Calculated properties

Compound & Case & Functional & Remark & Result \\
\hline
pristine (111) facet of Cu & ordered monolayer of the thiol C12H26S (R-SH → RS* + ½ H2, R = dodecyl), grafting density 3.64 molecules/nm², 1 per simulation cell & rev-vdW-DF2 & this kind of calculation missed its lab check; without the metal adatoms that real thiolates bind; such changes were mostly too negative & WF shift vs. uncoated substrate -1.01 eV \\
pristine (110) facet of Mo & ordered monolayer of the thiol C12H23F3S (R-SH → RS* + ½ H2, R = 12,12,12-trifluorododecyl), grafting density 4.77 molecules/nm², 1 per simulation cell & r²SCAN+rVV10 on rev-vdW-DF2 geometries & this kind of calculation missed its lab check; such changes were mostly too negative & WF shift vs. uncoated substrate -0.86 eV \\
bare Co(0001) & ordered monolayer of the amine C12H27N (R-NH2 → RNH2*, R = dodecyl), 5.44 molecules per nm², 2 per cell & BEEF-vdW on rev-vdW-DF2 geometries & this kind of calculation missed its lab check; such changes were mostly too negative & WF shift vs. uncoated substrate -3.15 eV \\
bare TiN(100) & ordered monolayer of the carboxylic acid C9H18O2 (R-COOH → RCOO* + ½ H2, R = octyl), 3.2 molecules per nm², 2 per cell & r²SCAN+rVV10 on rev-vdW-DF2 geometries & this kind of calculation missed its lab check; such changes were mostly too negative & WF shift vs. uncoated substrate 0.26 eV \\
pristine (110) facet of W & ordered monolayer of the phosphonic acid C12H24F3O3P (R-PO(OH)2 → RPO3H* + ½ H2, R = 12,12,12-trifluorododecyl), grafting density 4.04 molecules/nm², 2 per simulation cell & r²SCAN+rVV10 on rev-vdW-DF2 geometries & this kind of calculation missed its lab check; such changes were mostly too negative & WF shift vs. uncoated substrate -1.92 eV \\
hydroxylated α-Al$_2$O$_3$(0001) (15.3 bridging OH/nm²) & ordered monolayer of the aminosilane C12H29NSi (O-H* + R-SiMe2(NMe2) → O-SiMe2R* + HNMe2, R = octyl), grafting density 3.41 molecules/nm², 2 per simulation cell & optB88-vdW on rev-vdW-DF2 geometries & this kind of calculation missed its lab check; such changes were mostly too negative & change in work function after coating, taken as the vacuum-level step with band bending neglected 0.50 eV \\
bare Cu$_2$O(111) surface & ordered monolayer of the phosphonic acid C18H39O3P (R-PO(OH)2 → RPO3H* + H*, R = octadecyl, H* on a surface anion), grafting density 4.84 molecules/nm², 3 per simulation cell & BEEF-vdW on rev-vdW-DF2 geometries & this kind of calculation missed its lab check; such changes were mostly too negative; a non-stoichiometric surface may be more stable; not every molecule is bonded to the surface; protons moved, so the layer isn't quite the equation's product; includes a rearrangement of the surface & change in work function after coating, taken as the vacuum-level step with band bending neglected -1.02 eV \\
pristine (0001) facet of Ru & ordered monolayer of the phosphonic acid C6H7O3P (R-PO(OH)2 → RPO3H* + ½ H2, R = phenyl), grafting density 3.17 molecules/nm², 1 per simulation cell & rev-vdW-DF2 & this kind of calculation missed its lab check; such changes were mostly too negative & WF shift vs. uncoated substrate -2.50 eV \\